Computed values

formula & case & method & substitution energy [eV] \\
\hline
iron(III) chloride (FeCl$_{3}$) & Zr atom occupying a Fe lattice site in a sheet, 1/8 substitution & MACE-MPA-0 (machine-learned potential) & -5.5 \\